Task: estimate the DD-RSH-CAM result for interstitial Pt in rutile SnO2 (space group P42/mnm) (remark: a lower state may be missing; a charge may not be stable; this method missed its lab check on levels).
Answer: ZPL for capture of a valence-band hole (initial charge state +3) 2.41 eV, relaxation energy E_rel (hole capture, initial charge +3) 1.87 eV, mean phonon energy ħω for hole capture at q = +3 53 meV, lower bound on the electron–phonon coupling strength (Huang–Rhys S) for hole capture at defect charge +3 35.2 and classical barrier for nonradiative hole capture in charge state +3 0.04 eV

Task: estimate the DFT-PBEsol result for an individual Ni adatom on monolayer graphene (remark: the same calculation in r2SCAN+rVV10 missed its lab check on metal adatoms).
Answer: adatom adsorption energy, E_ads = E(slab+atom) − E(slab) − E(atom) -2.093 eV

Q: What does LC-ωPBE-D3(BJ)/SMD//B3LYP-D4 with no outer waters give for the reaction [VF2(H2O)4]⁺ + F⁻ ⇌ [VF3(H2O)3] + H2O in aqueous solution (remark: the same calculation in ωB97M-V/SMD missed its lab check; the method's mean absolute error on like measurements is 8.8 log units)?
A: The log10 of the association constant at 25 °C is 18.1.

Task: estimate the HSE06 on r2SCAN geometries result for the I_1 stacking fault on (0001) in gallium mononitride (GaN) (space group P63mc) (hole concentration 10×10²⁰ cm⁻³) (remark: not checked against measurements; the cell has little or no gap).
Answer: fault energy per unit area 34.6 mJ/m²

Q: What does PBE0-D3(BJ) give for the gas-phase reaction ZrI3 → ZrI2 + I (remark: not checked against measurements; a ground state's spin is unsure)?
A: The ΔH_rxn at 298 K is 356.2 kJ mol⁻¹ and the Δ_rS(298 K, 1 bar) is 136 J/(mol K).

Task: estimate the ωB97M-V/SMD//B3LYP-D4 result for the second intermediate in the aqueous cleavage of the Si-O bond of Si(OSiH3)3-OH (a cluster model of SiO2) by HF with H3O⁺ (3 further explicit waters, etchant at 1 mol/L, its parts already together, associative path; at this point: adduct).
Answer: Wiberg bond index (WBI) for the Si-O bond to the departing group 0.42, charge of the central Si in Knizia's intrinsic atomic orbital scheme 1.91 e, IAO charge on the leaving O -0.70 e and Wiberg bond index of the newly formed Si–F bond 0.48

Task: estimate the ωB97X-D3(BJ) result for gaseous RuCpCl(CO)2⁺ (doublet, cation of: dicarbonylchloro(cyclopentadienyl)ruthenium).
Answer: spin population (Hirshfeld) of the chlorine atom 0.31 and Hirshfeld spin population per carbonyl ligand 0.02

Q: What does RPBE give for off-center S on the Al site in copper dialuminide (CuAl2) (space group I4/mcm) (remark: not checked against measurements)?
A: The relative formation energy of S (most stable site = 0) under extreme Cu-rich conditions, at which a native defect forms at no energy cost is 0.00 eV, the relative formation energy of S (most stable site = 0) under extreme Al-rich conditions, at which a native defect forms at no energy cost is 0.23 eV and the formation energy relative to the most stable S site, at the midpoint of the chemical potential range is 0.04 eV.

Q: What does ωB97M-V//r2SCAN+rVV10 give for the reaction La(py)* + 3 Cl* → La vacancy + LaCl3(py)(g) (py = pyridine) at a top La atom (originally bonded to 8 Cl) on (10-10) facet of LaCl3 (surface area of 1.96 nm² per cell) (remark: not checked against measurements)?
A: The desorption energy (E_des) of the etch product is 5.38 eV.

Task: estimate the HISS result for an O vacancy near the interface of amorphous Al2O3 on amorphous InGa3Zn2O8 (0.3 Å into the amorphous InGa3Zn2O8 from interface 1, total charge 0, reaction: the O vacancy + H2 → 2 H on its cations) (remark: one path at one site in one model; the products have a lower arrangement; not checked against measurements).
Answer: reverse activation energy 0.96 eV and reaction energy ΔE_r (E_FS − E_IS) 0.58 eV

Q: What does HISS give for Te on a lattice site (Te_Si) in elemental silicon (Si) (μ_tot(q = +1) = 1 μB, μ_tot(q = 0) = 0 μB) (remark: such values missed their lab check)?
A: The free-to-bound emission linewidth at 0 K (electron capture in charge state +1) is 0.05 eV and the emission FWHM at 0 K for hole capture in charge state 0 is 0.06 eV.

Task: estimate the HSE06 on r2SCAN geometries result for an O atom (bonded to 1 In and 2 Ga; 3.04 Å from the defect) at an O vacancy (charge +2; the missing O was bonded to 1 In and 2 Ga; nearest metals Ga at 2.6 Å, In at 2.7 Å, Ga at 3.1 Å, Ga at 3.3 Å and Zn at 3.4 Å) in amorphous indium gallium zinc oxide with an atomic ratio of In:Ga:Zn = 1:4:1 (remark: such values missed their lab check; a learned potential made the glass; includes a lasting rearrangement of the glass).
Answer: ¹⁷O NMR quadrupolar coupling parameter C_Q 3.55 MHz

Q: What does DFT-r2SCAN give for an In atom (bonded to 5 O at 2.07 to 2.24 Å) in amorphous In-Zn oxide (In:Zn = 5:1) (defect-free, quenched sample 2) (remark: such values missed their lab check, which had only other elements; a learned potential made the glass)?
A: The ¹¹⁵In C_Q is 380 MHz and the EFG asymmetry parameter η is 0.23.

Q: What does ωB97M-V/SMD//B3LYP-D4 with 12 explicit outer waters give for the aqueous half-reaction [Sn(OH)2(H2O)4]²⁺ + 2 e⁻ ⇌ [Sn(OH)2(H2O)] + 3 H2O (remark: the method's mean absolute error on like measurements is 0.19 V)?
A: The E° vs SHE is -0.07 V.

Q: What does DFT-r2SCAN give for Hf0.5Zr0.5O2 (polar orthorhombic Pca2₁) doped with Y on 12.5% of the cation sublattice and charge-balanced by vacancies on 3.12% of O sites (no applied stress, random alloy modelled by one Hf14Zr14Y4O62 SQS, single-domain, axis convention: 1 the longest axis, 3 parallel to P on the fluorite-referenced branch) (remark: not checked against measurements; functionals disagree widely)?
A: The e33 is -0.53 C/m².

Task: estimate the LAK on r2SCAN geometries result for an O atom (bonded to 3 In; 3.92 Å from the defect) at interstitial H (charge -1; as a hydroxyl; nearest metals Zn at 2.5 Å, Zn at 2.5 Å, Zn at 2.7 Å, In at 2.9 Å and Zn at 3.1 Å) in a-In-Zn-O (cation ratio In:Zn = 1:2) (remark: such values missed their lab check; a learned potential made the glass; it may ionize in a larger cell; metals trap two of the electrons, and in HSE06 such forms are almost never as stable as charge +1; includes a lasting rearrangement of the glass).
Answer: ¹⁷O NMR quadrupolar coupling parameter C_Q 4.87 MHz

Q: What does r2SCAN+rVV10 give for HfO2 in the tetragonal P42/nmc structure with Ba replacing 3.12% of the cations, charge-balanced by vacancies on 1.56% of the O sites (polar-phase (001) in-plane lattice, ε_∥ = +1%, this phase in its lowest-energy epitaxial orientation, single quasirandom Hf31BaO63 supercell) (remark: the tetragonal cell is distorted, and is tetragonal only on average)?
A: The theoretical density is 10.167 g/cm^3 and the effective polar phonon frequency is 229 cm^-1.

Q: What does HSE06 (partly with r2SCAN force constants) + T-matrix and Boltzmann transport give for Ga on Zr's site in monoclinic ZrO2 (space group P21/c) (charge -1, no free-carrier scattering, 1e20 defects/cm³, averaged over directions) (remark: the same calculation in r2SCAN missed its lab check on dopants that give free carriers; the host's anharmonic force constants fit less well than usual)?
A: The κ_lat at 300 K with the defects modeled as pure mass disorder is 11.0 W/m·K.

Task: estimate the r2SCAN + spin-orbit coupling result for L12 LaPb3 (r2SCAN lattice parameters and atomic positions).
Answer: Fermi velocity averaged over the Fermi surface 6.53 ×10⁵ m/s

Q: What does B3LYP-D4/C-PCM give for the first activated complex formed as HF splits the indium–oxygen bond of InF2(H2O)-OIn(OH)2(H2O) (a cluster mimicking In2O3) in aqueous solution (3 further explicit waters, etchant at 1 mol/L, a path on which the metal first binds the new group; at this point: In-F forms)?
A: The distance between the central In and the leaving O is 2.116 Å, the magnitude of the imaginary frequency ν‡ is 99 cm^-1, the length of the forming In–F bond is 2.927 Å and the forming bond–leaving group bond angle is 76 °.

Task: estimate the G₀W₀@r2SCAN + r2SCAN+rVV10 relaxation energies result for interstitial W in As2Se3 (space group C2/m) (remark: a lower state may be missing; spin-orbit coupling matters here, and is left out; less sure for a partly filled d or f shell; a charge may not be stable; not converged with the cell's size; not checked against measurements).
Answer: transition level (0/2−) above E_v 0.89 eV

Task: estimate the DFT-r2SCAN result for interstitial O in cubic Y2O3 (space group Ia-3) (in its lowest form at each charge) (remark: not checked against measurements).
Answer: transition level (0/2−) above E_v 1.21 eV, pressure coefficient of the (0/-2) transition level relative to the valence band maximum 11 meV/GPa and d[E_C − ε(0/-2)]/dP 16 meV/GPa

Q: What does r2SCAN+rVV10 give for Hf0.5Zr0.5O2 (polar orthorhombic Pca2₁) doped with Sb on 12.5% of the cation sublattice and charge-balanced by vacancies on 3.12% of O sites (fully relaxed, one Hf14Zr14Sb4O62 SQS, uniform shift-across (SA) switching path through Pbcm, O passing through the cation planes) (remark: not checked against measurements)?
A: The transition-state energy for polarization switching, relative to the initial polar state is 169.7 meV per formula unit, the relative energy of the reversed state (initial state = 0, dopants not redistributed) is 34.9 meV per formula unit and the ferroelectric polarization P_s along c, half of the total reversal 2P_s is 75.4 μC cm⁻².

Q: What does r2SCAN+rVV10//rev-vdW-DF2 give for SiClF_ads → SiF_ads + Cl_ads on silicon-terminated CoSi2(111) (remark: not checked against measurements)?
A: The ΔE of reaction with adsorbates at infinite separation is -0.16 eV.